LAK on r2SCAN geometries gives an In atom (bonded to 6 O; to 5 O without the defect; 3.70 Å from the defect) at an O vacancy holding one H (charge +1; as H on metal; the missing O was bonded to 3 In and 1 Ga; nearest metals In at 2.1 Å, In at 2.4 Å, In at 2.5 Å, Ga at 3.2 Å and Ga at 3.4 Å) in amorphous In-Ga oxide (In:Ga = 3:1) (remark: such values missed their lab check, which had only other elements; a learned potential made the glass; includes a lasting rearrangement of the glass) a quadrupole coupling C_Q of ¹¹⁵In of 235 MHz.
r2SCAN gives an In atom (bonded to 6 O at 2.10 to 2.31 Å) in amorphous InGaZnO4 (cooled at 3 K/ps) (defect-free, quenched sample 8) (remark: such values missed their lab check, which had only other elements; a learned potential made the glass) a quadrupole coupling C_Q of ¹¹⁵In of -267 MHz and a field-gradient asymmetry η of 0.88.
LAK on r2SCAN geometries predicts that an In atom (bonded to 5 O; to 6 O without the defect; 2.21 Å from the defect) at an O vacancy (charge +2; the missing O was bonded to 2 In and 1 Ga; nearest metals In at 2.0 Å, In at 2.2 Å, Ga at 2.3 Å, In at 3.6 Å and Zn at 3.8 Å) in non-crystalline In–Ga–Zn oxide with [In]:[Ga]:[Zn] = 10:1:1 (remark: such values missed their lab check, which had only other elements; a learned potential made the glass; includes a lasting rearrangement of the glass) has a quadrupole coupling C_Q of ¹¹⁵In of 232 MHz.
HSE06 on r2SCAN geometries predicts that an In atom (with a share of the trapped electrons; neighbours O at 2.05, 2.20, 2.30 and 2.50 Å; nearest metal In at 2.90 Å; 3.86 Å from the defect) at interstitial H (charge -1; as a hydroxyl; nearest metals In at 2.7 Å, In at 2.9 Å, In at 2.9 Å, In at 3.0 Å and In at 3.2 Å) in amorphous In2O3 (remark: such values missed their lab check, which had only other elements; a learned potential made the glass; the structure isn't a minimum in HSE06; it may ionize in a larger cell; metals trap two of the electrons, and in HSE06 such forms are almost never as stable as charge +1; includes a lasting rearrangement of the glass) has a quadrupole coupling C_Q of ¹¹⁵In of -362 MHz and a field-gradient asymmetry η of 0.32.
r2SCAN gives an In atom (bonded to 5 O; 3.74 Å from the defect) at an O vacancy (charge 0; the missing O was bonded to 2 Ga and 1 Zn; nearest metals Ga at 1.4 Å, Ga at 1.5 Å, Zn at 2.1 Å, Ga at 2.8 Å and Ga at 3.7 Å) in non-crystalline In–Ga–Zn oxide with [In]:[Ga]:[Zn] = 2:1:1 (remark: such values missed their lab check, which had only other elements; a learned potential made the glass) a quadrupole coupling C_Q of ¹¹⁵In of 116 MHz and a field-gradient asymmetry η of 0.41.
HSE06 on r2SCAN geometries predicts that an In atom (bonded to 5 O; 2.56 Å from the defect) at interstitial H (charge -1; as H on metal; nearest metals Zn at 1.7 Å, In at 2.0 Å, In at 2.6 Å, Zn at 3.0 Å and Ga at 3.1 Å) in non-crystalline In–Ga–Zn oxide with [In]:[Ga]:[Zn] = 1:2:1 (remark: such values missed their lab check, which had only other elements; a learned potential made the glass; usually not the lowest form at this charge) has a quadrupole coupling C_Q of ¹¹⁵In of -318 MHz.
r2SCAN with semicore states gives an In atom (bonded to 6 O at 2.11 to 2.36 Å) in non-crystalline In–Ga–Zn oxide with [In]:[Ga]:[Zn] = 1:3:6 (defect-free, quenched sample 4) (remark: such values missed their lab check, which had only other elements; a learned potential made the glass) a quadrupole coupling C_Q of ¹¹⁵In of 173 MHz.
LAK on r2SCAN geometries predicts that an In atom (bonded to 6 O; 3.45 Å from the defect) at interstitial H (charge +1; as a hydroxyl; nearest metals In at 2.6 Å, In at 2.6 Å, In at 2.9 Å, In at 3.2 Å and Ga at 3.4 Å) in amorphous In-Ga mixed oxide with a molar In-to-Ga ratio of 2:1 (remark: such values missed their lab check, which had only other elements; a learned potential made the glass) has a quadrupole coupling C_Q of ¹¹⁵In of 167 MHz.
HSE06 on r2SCAN geometries predicts that an In atom (bonded to 6 O; 3.97 Å from the defect) at an O vacancy holding one H (charge -1; as H on metal; the missing O was bonded to 3 In; nearest metals In at 1.8 Å, In at 2.0 Å, In at 2.5 Å, Zn at 2.6 Å and In at 3.6 Å) in non-crystalline In–Ga–Zn oxide with [In]:[Ga]:[Zn] = 3:1:1 (remark: such values missed their lab check, which had only other elements; a learned potential made the glass; metals trap two of the electrons, and in HSE06 such forms are almost never as stable as charge +1) has a quadrupole coupling C_Q of ¹¹⁵In of -185 MHz.
LAK on r2SCAN geometries predicts that an In atom (bonded to 6 O at 2.04 to 2.49 Å) in non-crystalline In–Ga–Zn oxide with [In]:[Ga]:[Zn] = 3:2:1 (defect-free, quenched sample 1) (remark: such values missed their lab check, which had only other elements; a learned potential made the glass) has a quadrupole coupling C_Q of ¹¹⁵In of -353 MHz.